compound & system & theory & remark & distance from O to the nearest host atom [Å] & coordination number of O \\
\hline
one oxygen atom introduced into the amorphous ZrB$_{2}$ structure & ensemble mean over cells, highest-energy saddle on the easiest percolating route & DFT (r2SCAN) & a learned potential made the glass & 1.45 & 3.7 \\